formula	symmetry	theory	remark	result
titanium oxide (Ti3O4)	C2/m, No. 12	r2SCAN+U with independent particles and r2SCAN+U's gap, where absorption reaches 1 per μm	by direct transitions alone, 0.48 eV above the indirect gap	threshold energy hν for an absorption coefficient of 1 per micron 1.03 eV
indium(II) oxide	R-3m, No. 166	PBEsol	-	net magnetic moment μ 0.00 μB/atom
titanium vanadium oxide (TiV2O6)	P2_1, No. 4	r2SCAN+U	without LO-TO splitting	highest phonon wavenumber at q = 0 (without LO–TO splitting) 818 cm^-1
KBa3VAs4	P-43n	r2SCAN	-	formation energy -1.08 eV/atom